* SrCaMgZn (P4mm): r2SCAN ⟨V_Bader⟩(Sr) 23.6 Å³, ⟨V_Bader⟩(Ca) 17.1 Å³, ⟨V_Bader⟩(Mg) 41.7 Å³, ⟨V_Bader⟩(Zn) 38.4 Å³
* Sr2Pt4AgIn3 (P-4m2): r2SCAN volume-normalized absorption cross section of a small nanosphere in water (400–700 nm) 26 μm²/μm³, volume-normalized absorption cross section of a small nanosphere in water (700–1350 nm) 5.0 μm²/μm³
* MnAlO(PO4) (P21/c): r2SCAN+U formation energy per atom -2.77 eV per atom
* EuMgH4 (Cmc21): r2SCAN magnitude of e²qQ/h at the Mg site 4.37 MHz, highest NQR transition frequency for Mg 1.22 MHz
* Te2Se (R3m): r2SCAN+rVV10 average electron effective mass 0.16 m_0
* KCe2I6 (P-31m): r2SCAN+U E above hull 18 meV per atom, calculated density 3.99 g/cm³
* NiSbF (Pmmn): r2SCAN magnitude of e²qQ/h at the Sb site 365 MHz, highest NQR transition frequency for Sb 96.9 MHz, V_zz at the F nucleus 18.1 ×10²¹ V/m², F-site field-gradient asymmetry parameter 0.08
* WFe22B6 (F-43m): r2SCAN magnitude of the W spin magnetic moment with spin-orbit coupling 0.60 μB, magnitude of the B spin magnetic moment with spin-orbit coupling 0.21 μB, total spin mag. moment incl. SO coupling 51.13 μB per formula unit
* Mg2(PO4)(OH)·3H2O (P21/c): r2SCAN electron effective mass along b 0.48 m_0, effective mass of electrons at an angle of 10° to [10−1] 0.49 m_0, effective mass of electrons at an angle of 31° to the normal of the (100) plane 0.50 m_0
* Sr2Mg3Ga2 (C2/m): r2SCAN D(E_F) 0.50 per eV per atom
* Ba2TaO3N (Immm): r2SCAN r2SCAN gap without SOC 1.14 eV
* Y2ZrIr2In3 (Amm2): r2SCAN cell volume per atom 22.0 Å3/atom
* Ta6AlSn (Pm-3): r2SCAN plasma frequency ω_p 4.07 eV, root-mean-square Fermi velocity 2.81 ×10⁵ m/s, bulk resistivity × electron mean free path 9.04 ×10⁻¹⁶ Ω m²
* Mg8ZnGa2 (C2/m): r2SCAN reflectance at 450 nm 81 %, reflectance at 550 nm 78 %, reflectance at 633 nm 76 %, reflectance at 650 nm 75 %
* Ga2PoSe4 (I4/m): r2SCAN+rVV10 cell volume per atom 26.4 Å3/atom
* Hf2Ti4Ga3C3 (C2/c): r2SCAN plasma frequency ω_p 3.38 eV, root-mean-square Fermi velocity 4.10 ×10⁵ m/s, bulk resistivity × electron mean free path 18.4 ×10⁻¹⁶ Ω m², smallest intraband plasma frequency 1.55 eV, maximum Drude plasma frequency 4.00 eV, resistivity × MFP along the best axis 13.5 ×10⁻¹⁶ Ω m²
* ZrVMo (Imma): r2SCAN unscreened free-electron (Drude) plasma energy 4.21 eV, lowest of the three principal unscreened plasma energies 3.57 eV, lowest plasmon excitation energy 10.33 eV, LSPR quality factor −ε′/ε″ (λ = 633 nm) 0.05, solar absorptance of an opaque sample 36 %, T_lum (film thickness 10 nm) 12 %
* ZrAu2Zn2 (Cmcm): r2SCAN ⟨q_Bader⟩(Zr) 1.70 e, ⟨q_Bader⟩(Au) -1.02 e, ⟨q_Bader⟩(Zn) 0.17 e
* NbMnCo2 (Fm-3m): r2SCAN cell volume per atom 13.2 Å3/atom
* CaZrTeO6 (P312): r2SCAN effective hole mass parallel to the ab plane 7.4 m_0, effective hole mass along the crystallographic c axis 8.0 m_0
* YbOSe (P4/nmm): HSE06 highest Yb on-site moment magnitude within atom-centered spheres 0.82 μB
* La4RhCu (P21/m): r2SCAN magnetic moment per atom 0.00 μB/atom
* C20H22O4 (C2): r2SCAN+rVV10 ⟨q_Bader⟩(C) 0.19 e, ⟨q_Bader⟩(H) 0.03 e, ⟨q_Bader⟩(O) -1.14 e
* FePtSnO6 (P42nm): r2SCAN+U elastic tensor component C11 257 GPa, elastic tensor component C12 198 GPa, elastic tensor component C13 159 GPa, elastic tensor component C33 422 GPa, elastic tensor component C44 90.1 GPa, elastic tensor component C66 178 GPa
* Sr2MgIr3Ga4 (P-4m2): r2SCAN ⟨V_Bader⟩(Sr) 17.8 Å³, ⟨V_Bader⟩(Mg) 6.5 Å³, ⟨V_Bader⟩(Ir) 28.1 Å³, ⟨V_Bader⟩(Ga) 17.8 Å³
* Ba(SCN)Cl (P21/m): r2SCAN elastic tensor component C46 1.1 GPa
* NaBa4B10O18ClF2 (P21/c): r2SCAN number of electrons in occupied 3p states per Cl atom 5.8, normalized first moment of the occupied Cl 3p projected density of states about the VBM -0.57 eV, number of electrons in occupied 2p states per F atom 5.8, normalized first moment of the occupied F 2p projected density of states about the VBM -2.24 eV
* WFeB (Pnma): r2SCAN N(E_F) with SOC 0.53 per eV per atom, E_coh (SOC) 6.42 eV per atom
* VBO3 (P21/m): r2SCAN+U magnitude of e²qQ/h at the B site 2.79 MHz, highest NQR transition frequency for B 1.40 MHz
* La8Ge3PTe4 (R-3m): r2SCAN+rVV10 reflectance at 450 nm 34 %, reflectance at 550 nm 31 %, reflectance at 633 nm 29 %, reflectance at 650 nm 30 %
* FeNi5 (Amm2): r2SCAN formation energy per atom -0.03 eV per atom
* antifluorite K2Te: r2SCAN+rVV10 formation energy per atom -1.21 eV per atom